Formula; Symmetry; Functional; Mean Bader basin volume (V) [Å³]; Mean Bader basin volume (Mn) [Å³]; Mean Bader basin volume (Ga) [Å³]
V₆MnGa; Pm3̄, #200; r2SCAN meta-GGA; 12.1; 15.9; 17.1